DFT results

* Sr2Mo2N5 (space group Pmm2, #25): DFT-r2SCAN CIELAB lightness 60, a* -4, CIE b* -5, chroma (C*_ab) 6
* Hf3AlB8 (space group P6/mmm, #191): DFT-r2SCAN CIELAB lightness 76, a* 1, CIE b* 0.00, chroma (C*_ab) 1
* NbRh6Sn (space group P4/mmm): DFT-r2SCAN CIELAB lightness 84, a* -2, CIE b* -1, chroma (C*_ab) 2
* Ta5Mo4Cr (space group P4/mmm): DFT-r2SCAN CIELAB lightness 76, a* 3, CIE b* -1, chroma (C*_ab) 3
* CuSi2P3 (space group Imm2, #44): DFT-r2SCAN CIELAB lightness 69, a* -1, CIE b* -5, chroma (C*_ab) 5
* Sc2MgRh3 (space group P4/mmm, #123): DFT-r2SCAN CIELAB lightness 76, a* 2, CIE b* 15, chroma (C*_ab) 15
* Mo2Rh (space group I4/mmm): DFT-r2SCAN CIELAB lightness 85, a* -2, CIE b* 2, chroma (C*_ab) 3
* SrCa5Ag6 (space group P2/m, #10): DFT-r2SCAN CIELAB lightness 83, a* -4, CIE b* 10, chroma (C*_ab) 11
* Y2MgAu3Zn4 (space group P-4m2): DFT-r2SCAN CIELAB lightness 81, a* 5, CIE b* 12, chroma (C*_ab) 13
* ZrVPt6 (space group P4/mmm, #123): DFT-r2SCAN CIELAB lightness 82, a* 1, CIE b* -1, chroma (C*_ab) 1
* Y4Ni2C5 (space group Pmm2, #25): DFT-r2SCAN CIELAB lightness 71, a* -2, CIE b* 7, chroma (C*_ab) 7
* Cu4Au3Zn4 (space group Immm): DFT-r2SCAN CIELAB lightness 90, a* 0.00, CIE b* 24, chroma (C*_ab) 24
* Zr4InGaN2 (space group P-6m2, #187): DFT-r2SCAN CIELAB lightness 79, a* -1, CIE b* -1, chroma (C*_ab) 2
* Ba2Ag3In4Al (space group P-4m2, #115): DFT-r2SCAN CIELAB lightness 79, a* 6, CIE b* 5, chroma (C*_ab) 8
* PdPt6Zn2 (space group C2/m, #12): DFT-r2SCAN CIELAB lightness 84, a* 1, CIE b* 5, chroma (C*_ab) 5
* Ag2Al (space group P21/m, #11): DFT-r2SCAN CIELAB lightness 86, a* 1, CIE b* 4, chroma (C*_ab) 4
* HfPdSi (space group Pnma, #62): DFT-r2SCAN CIELAB lightness 78, a* 3, CIE b* 6, chroma (C*_ab) 7
* Mg2In5Ga2 (space group P-1, #2): DFT-r2SCAN CIELAB lightness 93, a* 0.00, CIE b* 0.00, chroma (C*_ab) 0.00
* Y3Zr7Ir4 (space group C2/m, #12): DFT-r2SCAN CIELAB lightness 75, a* 2, CIE b* 5, chroma (C*_ab) 6
* Ti6SiSb2 (space group P-62m, #189): DFT-r2SCAN CIELAB lightness 74, a* 7, CIE b* 5, chroma (C*_ab) 8
* CaMg2Pd2Sn2 (space group R-3m, #166): DFT-r2SCAN CIELAB lightness 70, a* 18, CIE b* 18, chroma (C*_ab) 26
* Hf4ZrGa (space group C2/m, #12): DFT-r2SCAN CIELAB lightness 80, a* 1, CIE b* 5, chroma (C*_ab) 5
* MgZr4S8 (space group C2/m): DFT-r2SCAN CIELAB lightness 59, a* -7, CIE b* -11, chroma (C*_ab) 13
* NiRh2Cu (space group P4mm, #99): DFT-r2SCAN CIELAB lightness 89, a* 0.00, CIE b* 3, chroma (C*_ab) 3